Simulation summary

Task: estimate the rev-vdW-DF2 result for MoO2I2* → MoO2I* + I* on Mo(110) already carrying 10.7 × 10¹⁴ H adatoms/cm² (surface cell area 1.12 nm²).
Answer: Mo-I separation at the saddle point for the dissociating bond 3.67 Å, ν_imag of the transition state (magnitude, slab frozen) 36 cm⁻¹, net Bader charge of the adsorbate at the transition state -1.79 e and zero-point vibrational energy correction to the forward reaction barrier -0.01 eV